Simulation summary

| Compound | Space group | Case | Theory | Computed VBM–CBM gap [eV] |
|---|---|---|---|---|
| tetragonal LiFeCl4 | P-42c | - | HSE | 3.69 |
| tetragonal Na2MnSnSe4 | I-4 | - | HSE | 2.34 |
| monoclinic Be2MnF6 | C2/c | - | r2SCAN+U+rVV10 | 4.82 |
| tetragonal CaY4ON4 | I4/mmm | - | r²SCAN | 0.74 |
| tetragonal CrNbF6 | I4/mmm | - | r²SCAN | 0.93 |
| cubic Ru2SiTe4 | Fd-3m | - | HSE | 0.00 |
| tetragonal LuMnN2 | I-42d | - | r²SCAN | 0.26 |
| trigonal Na2PdTe | P-3m1 | - | G0W0 with spin-orbit coupling | 0.81 |
| orthorhombic Ca3AsN | Pnma | - | HSE | 1.68 |
| cubic Mn7O8 | Fm-3m | - | PBE+U | 1.10 |
| orthorhombic Al3BO6 | Pmn2_1 | - | r2SCAN+U | 6.79 |
| monoclinic N2H2O7Br2 | C2 | nonmagnetic calculation | r2SCAN+D4 | 3.19 |